Computed values

compound  case  functional  r_min(Ta-Ta) within the cluster [Å]  minimum distance to surface N atoms [Å]  net Bader charge of the cluster [e]  total Hirshfeld spin moment of the cluster [μ_B]  adhesion energy from a single-point free-cluster reference at the supported geometry (positive if bound) [eV]
supported Ta_3 cluster on bare ZrN(100)  lowest in energy among the flat-lying isomers  r²SCAN+rVV10  2.62  2.02  -0.06  1.9  11.82